First-principles data

We ran r2SCAN on PtSiSb (space group Pbca) and found that its crystal density is 9.79 g cm⁻³, its energy relative to competing phases is -23 meV per atom and its E_coh per atom is 4.82 eV atom⁻¹.

When SrMg2O3 (space group P-3m1) is calculated with HSE06, the theoretical band-gap energy is 4.85 eV.

When the TmNiSn(201) surface (space group #62) (without spin polarization) is calculated with r²SCAN+rVV10, the specific surface energy is 1.59 J/m2.

When BiSbS3 (space group Pnma) is calculated with G0W0 with spin-orbit coupling, the theoretical band-gap energy is 1.66 eV.

We ran HSE06 on PbGeS2 (space group #26) and found that its theoretical band-gap energy is 1.52 eV.

We ran RPBE on the CoNi3Ge8(111) surface (space group #221) and found that its DFT (RPBE) adsorption energy for H* is 0.27 eV.

We ran r2SCAN on the (0001) surface of Lu5Ga3 (space group P63/mcm) and found that its workfunction is 3.11 eV.

We ran r2SCAN on the (101) surface of LiAu2Si (space group Pnma) and found that its workfunction is 4.17 eV.